According to transition-state theory on rev-vdW-DF2//r²SCAN+rVV10, the reaction NH2* + MeSH → SMe* + NH3 (MeSH = methanethiol) on amorphous Si3N4 with 4.3 NH2 and 4.3 NH per nm² (1.16 nm² cell, gas at 10 Pa) (remark: this method missed its lab check on sticking probabilities; its edge-sharing tetrahedra may be unusually reactive; one patch of a glass that a learned potential made; the slab has a lower form) has an activation energy for reaction out of the adsorbed state from the Arrhenius equation at 250 °C of 1.09 eV, a log10 of the surface reaction rate constant relative to the adsorbed state, k in s⁻¹, T = 250 °C of 1.3, a log10 of the reverse rate constant in s⁻¹ at 250 °C of 0.8 and a log10 of the reactive sticking coefficient at 250 °C of -10.1.

At the r²SCAN+rVV10 level, Al(OMe)3 adsorbed on α-cristobalite SiO2(101) with 4.9 single silanols per nm² (coverage 0.61 per nm², intact) shows a sum of the net atomic Bader charges over the adsorbate of 0.08 e and a vacuum level shift upon adsorption of 0.00 eV.

At the r²SCAN+rVV10 level, the etch step (*Ge)2SiH2 → the surface without it + SiH2(g) (SiH2 leaving; once the site has reacted with 1 H2) on Si0.5Ge0.5(100)-(2×1), with one H on each dimer atom (at the Si that starts bonded to H at 1.49, H at 1.49, Ge at 2.38 and Ge at 2.38 Å, whose 2.38 Å bond breaks, 1.22 nm² cell) (remark: its k-points omit Γ, so the gap may be too wide; one random arrangement of the alloy) shows a vacuum-referenced highest occupied eigenvalue of the slab prior to the step of -5.06 eV, a lowest unoccupied level of the slab relative to the vacuum level before reaction of -3.34 eV, a highest occupied eigenvalue of the reacted slab, referenced to the vacuum level, with no gas-phase products present of -5.17 eV and a lowest unoccupied orbital energy ε<sub>LUMO</sub> of the slab relative to E<sub>vac</sub> (post-step, any volatile product removed) of -4.45 eV.

At the DFT-LDA level, polar orthorhombic (Pca21) HfO<sub>2</sub> with La on 12.5% of the cation sites and F on 6.25% of the anion sites (stress-free, one quasi-random Hf28La4O60F4 cell) (remark: not checked against measurements) shows a calculated energy gap (counting any defect levels) of 4.1 eV.

According to optB88-vdW//rev-vdW-DF2, RhCl on I-precovered Rh(111) (4.0 I/nm²) (1.01 nm² cell) (remark: the same calculation in rev-vdW-DF2 missed its lab check on clean surfaces) has a formation energy, ΔE<sub>form</sub>, using solid Rh, HCl gas and H<sub>2</sub> gas as references of -0.05 eV and an adsorption energy difference from the bare surface (positive if weaker) of -0.18 eV.

According to a collision-limit estimate on r²SCAN-D4//PBE0-D3(BJ), the gas-phase reaction V(O)Me3 → V(O)Me2 + Me (remark: not checked against measurements) has an upper bound on log10(k∞/s⁻¹) at 200 °C of -8.6, an upper bound on log10(k∞/s⁻¹) at 300 °C of -3.9 and an upper bound on log10(k∞/s⁻¹) at 400 °C of -0.6.

According to HISS, missing O atom with H added, near the boundary of amorphous HfO<sub>2</sub> on amorphous InGa<sub>3</sub>Zn<sub>2</sub>O<sub>8</sub> (0.1 Å into the amorphous HfO2 from interface 2) (remark: one site in one model; the defect moves or rebonds away from this site; a lower structure may be missing; not checked against measurements) has a binding energy E<sub>b</sub> referenced to an isolated H atom, positive for a bound state, for the Fermi level at the conduction band minimum of amorphous InGa<sub>3</sub>Zn<sub>2</sub>O<sub>8</sub> of 1.56 eV.

According to transition-state theory on RPBE//r²SCAN+rVV10, the etch step (*Ge)3GeBr + HBr(g) → (*Ge)2GeBr2 + *GeH (HBr breaking the Ge-Ge back bond) on Br/Ge(111) at a coverage of one Br on every top-layer Ge atom (1.25 nm² cell) (remark: r2SCAN+rVV10 missed its lab check on barriers) has a log10(r/s⁻¹) for barrier crossing per vacant site from the gas at 1 Torr and 25 °C of -65.5, a log10(r/s⁻¹) for barrier crossing per vacant site from the gas at 1 Torr and 250 °C of -36.3 and a log10(r/s⁻¹) for barrier crossing per vacant site from the gas at 1 Torr and 600 °C of -20.6.